Computed values

At the HSE06 level, the LaPtAuSi2(1 0 0) surface (P4/nmm, no. 129) (thickness t = 12.9 Å) (remark: doubtful: it includes the strain energy of another functional's geometry) shows a γ_surf of 1.42 J/m².